First-principles data

cubic silicon (Si) in Fd-3m, cubic, Zr substituting for Si at the (111) coherent twin boundary, net charge 0 e by HSE06 on r²SCAN geometries (VASP) (remark: not checked against measurements; a lower structure may be missing) -> segregation energy (on the site nearest the fault plane, negative if bound) 0.028 eV, segregation energy (on the lowest site near the fault, negative if bound) -0.523 eV
Ti in place of one Co atom 0.1 Å below the Co/Si-terminated CoSi(100) surface by RPBE on rescaled rev-vdW-DF2 geometries (remark: the same calculation in rev-vdW-DF2 missed its lab check on pure metals) -> segregation energy (from the like site 4.3 Å deep, negative if this site is favored) -1.01 eV
cubic aluminum (Al) in Fm-3m, cubic, Zr substituting for Al at the (111) coherent twin boundary by PBEsol on rescaled r²SCAN geometries (VASP) (remark: not checked against measurements; the reference site may not be converged) -> segregation energy (on the site nearest the fault plane, negative if bound) -0.056 eV
GaN in P63mc, Ti on Ga's site at the I2 stacking fault on (0001), charge +1 by r²SCAN (remark: not checked against measurements) -> segregation energy (on the site nearest the fault plane, negative if bound, from the side of the polar fault on which the guest's energy is lower) 0.158 eV, segregation energy (on the lowest site near the fault, negative if bound, from the side of the polar fault on which the guest's energy is lower) 0.006 eV